Computed values

* Co at the Σ11 (113)[1-10] symmetric tilt grain boundary in fcc Ir, most stable site, one solute atom per 0.86 nm²: DFT (r2SCAN) distance between the cobalt solute and its closest iridium neighbor 2.53 Å, Q_Bader(Co solute) 0.60 e, magnetic moment of the Co solute (Hirshfeld) 1.98 μ_B, Voronoi volume VV of solute Co 14.3 Å3